aluminum nitride, Si_Al-V_Al complex, C1 geometry, q = -2 | PBEsol at r2SCAN's lattice | length of the shortest Si–N bond at the defect center: 1.685 Å